First-principles data

At the MACE-MPA-0 (machine-learned potential) level, the (110) lead zirconium oxide surface (P21/c, #14) (8.7 Å thick film) shows a surface energy of 0.7 J/m2.
According to r²SCAN, the (001) Zr2CoGe surface (P21/m, #11) (20.6 Å thick film) has a surface energy of 1.8 J/m2.
According to HSE12s, the (100) ordered K0.6Na0.4I surface (Immm, #71) (9.5 Å thick film) (remark: doubtful: it includes the strain energy of another functional's geometry) has a surface energy of 0.2 J/m2.
According to HSE06, the (10-10) Au2Cu surface (P-62m, #189) (19.5 Å thick film) (remark: doubtful: it includes the strain energy of another functional's geometry) has a surface energy of 1.0 J/m2.
At the GGA-PBEsol level, the (11-20) surface of LiErS2 (R-3m) (3.9 Å film) (remark: doubtful: the reference from which the result counts may be unsound) shows a surface energy of 0.6 J/m2.
At the PET-OMat-S (machine-learned potential) level, the (110) Fe5Pt4Ni surface (Pmmm, #47) (4.3 Å thick film) shows a surface energy of 1.7 J/m2.
According to r²SCAN, the (100) Fr2MoOCl5 surface (I4mm, #107) (14.5 Å thick film) has a surface energy of 0.1 J/m2.
According to r2SCAN+D4, the (11-20) B4 magnesium monosulfide surface (14.1 Å thick film) (remark: doubtful: it includes the strain energy of another functional's geometry) has a surface energy of 0.7 J/m2.